Computed values

Crystal & Space group & Case & Method & Remark & Wavenumber of the lowest-lying optical phonon at the Brillouin zone centre (negative if imaginary) [cm-1] \\
\hline
Ti2PdCu & P4/mmm & on the lattice of Sc2PdCu & HSE06 & doubtful & 31.09 \\